Compound, Space group, System, Theory, Remark, Substitution energy [eV]
Ti₆Al₇, R3̄m, "germanium substitutional on aluminum (Ge_Al) (6-fold site), 1 in 28", MACE-MPA-0 (machine-learned potential), -, 0.26
InSb (indium monoantimonide), P3m1, "selenium substitutional on indium (Se_In), 1 in 18", GGA-PBEsol, doubtful, 1.56